| Formula | Symmetry | Case | Method | Remark | Result |
|---|---|---|---|---|---|
| anatase TiO2 supercell of 12 formula units containing 4 Ta substituted for Ti and 1 Ti vacancy | - | most stable configuration found, cell and ions fully relaxed, P1 symmetry, ideal anatase axes (a ≤ b), single-domain response at fixed strain, T = 0 K | r²SCAN+rVV10 with PBEsol's Born charges and ε∞ | this method missed its lab check | relative permittivity ε_r in the b direction from the D–E chord between ±1 MV/cm 52.7; ΔP_b at 1 MV/cm (stiffer polarity) 4.45 μC/cm²; energy storage density at 1 MV/cm along b, in the stiffer direction 2.19 J/cm³; field-induced polarization at 1 MV/cm along b in the softer sense 4.70 μC/cm²; energy-storage density W at E = 1 MV/cm (E ∥ b, softer polarity) 2.35 J/cm³ |
| CoSi2 | Fm-3m | freestanding 0.85-nm-diameter nanowire oriented along the [100] direction, longitudinal transport at 300 K, one 24-atom Co8Si16 unit per period | RPBE on rescaled r²SCAN geometries | not checked against measurements; functionals differ widely on its moments | G_ball 2.36 G₀; ballistic conductance per unit cross-sectional area 0.315 ×10¹⁵ S/m²; conductance per unit cross section relative to bulk in the ballistic limit 0.401; conductivity relative to bulk at the same constant relaxation time 0.120; max(G_up, G_down)/G_total in the ballistic limit 52 % |
| a-InGaZnO4 cooled at a rate of 270 × 10¹² K/s | - | Zn atom (bonded to 5 O; 3.74 Å from the defect) at an O vacancy (charge 0; the missing O was bonded to 1 In, 2 Ga and 1 Zn; nearest metals Ga at 1.5 Å, Zn at 1.7 Å, Ga at 2.4 Å, In at 2.5 Å and In at 3.5 Å) | r²SCAN | such values missed their lab check; a learned potential made the glass | C_Q (e²qQ/h) of ⁶⁷Zn 23.4 MHz; quadrupole asymmetry parameter η 0.88 |
| H-adsorbed Ni(111) (θ = 19.2 H/nm², initially adsorbate-free surface) | - | simulation cell with a 0.62 nm² cross-section parallel to the surface | rev-vdW-DF2//r²SCAN+rVV10 | its electronic state is in doubt; r2SCAN+rVV10 missed its lab check on level shifts | work function Φ 5.24 eV; Δφ vs. the unmodified surface -0.11 eV |